DFT results

crystal  symmetry  system  functional  remark  magnetization M [μB per atom]
monoclinic Gd2Ge2O7  C2/m, #12  -  r²SCAN+SOC  -  1.3
FeNi2  Cmcm  (001) surface, 8.7 Å film  r²SCAN+rVV10  -  1.5
Fe2Co3  -  film, in (0001) orientation,, about 10 Å thick ({111} on the underlying cubic axes), with Ru for the outermost Fe  BEEF-vdW  -  0.9
trigonal HfZr2Co3  P-3m1, #164  (10-10) surface plane, 11.5 Å film  HSE06  doubtful  0.5
tetragonal Sr2CuGe2O7  P-42_1m, #113  (100) surface plane, 12.4 Å film  HSE06  -  0.1
orthorhombic PuNiC2  Amm2, #38  (010) surface plane, 9.0 Å film  HSE06  -  1.4
orthorhombic Pu2RuOsB8  Amm2, #38  -  HISS  not the ground state  0.8
YMn3Al3GaO12  R-3  -  HSE06  not the ground state  0.6
Zr2MoO6  C2/m  -  r²SCAN+rVV10  -  0.2
Mn5ZnGa4  P4/mmm  (101) surface, 7.9 Å film  LDA  -  1.5
tetragonal Zr4Co3NiGe4  I-42m, #121  -  mBEEF  doubtful  0.1
Ag2MoBr6  R-3  sheet, 1 layer  r²SCAN+rVV10  -  0.2
tetragonal CoAg2Al2  I4mm, #107  -  optB88-vdW  -  0.1
monoclinic Ti6VFe2Pt3N3  C2/m, #12  -  r2SCAN  -  0.4
tetragonal ScTa4Fe5  P4/mmm, #123  (110) surface plane, 4.3 Å film  r2SCAN  -  0.5
tetragonal Er2Ru3AuSn2  P-4m2, #115  -  r2SCAN  -  0.8